At the r2SCAN level, L12 TaRh₃ shows a compression modulus of 287 GPa. At the r2SCAN level, InGeS3 (P-31m) shows a compression modulus of 25 GPa. According to r²SCAN+U, triclinic O12 Sn1 V6 (P-1, No. 2) has a compression modulus of 108 GPa. At the r²SCAN+U level, MgFe3O5 (Cmcm) shows a compression modulus of 183 GPa. At the r2SCAN level, orthorhombic H5 Li1 Na4 (Immm, No. 71) shows a compression modulus of 26 GPa. At the r²SCAN+U level, PrYO3 (Pnma) shows a compression modulus of 146 GPa. According to PBEsol, cubic Al1 Sb1 Ta6 (Pm-3, No. 200) has a compression modulus of 195 GPa. At the r2SCAN level, orthorhombic Ge1 Si1 Ti1 (Cmcm, No. 63) shows a compression modulus of 125 GPa.